DFT results

r2SCAN gives Bi2PdIrO8 (space group P2/m) a mean Bader charge (Bi) of 2.22 e, a mean Bader charge (Pd) of 1.43 e, a mean Bader charge (Ir) of 2.05 e and a mean Bader charge (O) of -0.99 e.
r2SCAN predicts that Mn<sub>6</sub>AlGe (space group P4/mmm) has a mean Bader charge (Mn) of 0.01 e, a mean Bader charge (Al) of 0.71 e and a mean Bader charge (Ge) of -0.79 e.
r2SCAN predicts that ZrNbAl<sub>6</sub> (space group P4/mmm) has a mean Bader charge (Zr) of 0.81 e, a mean Bader charge (Nb) of -0.41 e and a mean Bader charge (Al) of -0.07 e.
r2SCAN+rVV10 gives La2YBi2 (space group P4/mbm) a mean Bader charge (La) of 1.24 e, a mean Bader charge (Y) of 0.94 e and a mean Bader charge (Bi) of -1.71 e.
r2SCAN+rVV10 predicts that AlPoBr (space group P21/c) has a mean Bader charge (Al) of 1.95 e, a mean Bader charge (Po) of -1.14 e and a mean Bader charge (Br) of -0.81 e.
r2SCAN predicts that Ba<sub>2</sub>Mg<sub>2</sub>Ag (space group C2/c) has a mean Bader charge (Ba) of 0.97 e, a mean Bader charge (Mg) of 0.19 e and a mean Bader charge (Ag) of -2.31 e.
r2SCAN predicts that Pu<sub>2</sub>Au<sub>3</sub>Al<sub>4</sub>Si<sub>2</sub> (space group Cmmm) has a mean Bader charge (Pu) of 1.42 e, a mean Bader charge (Au) of -3.04 e, a mean Bader charge (Al) of 1.83 e and a mean Bader charge (Si) of -0.51 e.
r2SCAN+U gives cerium orthophosphate (CePO<sub>4</sub>) (space group P2<sub>1</sub>/c) a mean Bader charge (Ce) of 2.30 e, a mean Bader charge (P) of 3.87 e and a mean Bader charge (O) of -1.54 e.
r2SCAN predicts that double perovskite Ba<sub>2</sub>YReO<sub>6</sub> has a mean Bader charge (Ba) of 1.58 e, a mean Bader charge (Y) of 2.18 e, a mean Bader charge (Re) of 2.57 e and a mean Bader charge (O) of -1.32 e.
r2SCAN gives YAuSi (space group P63/mmc) a mean Bader charge (Y) of 1.82 e, a mean Bader charge (Au) of -1.62 e and a mean Bader charge (Si) of -0.20 e.
r2SCAN gives Ca2Pt5InAl2 (space group P4/mbm) a mean Bader charge (Ca) of 1.41 e, a mean Bader charge (Pt) of -1.52 e, a mean Bader charge (In) of 0.75 e and a mean Bader charge (Al) of 2.02 e.
r2SCAN gives Ac<sub>2</sub>Mn<sub>2</sub>O<sub>3</sub>Se<sub>2</sub> (space group I4/mmm) a mean Bader charge (Mn) of 1.27 e, a mean Bader charge (Ac) of 2.18 e, a mean Bader charge (O) of -1.43 e and a mean Bader charge (Se) of -1.31 e.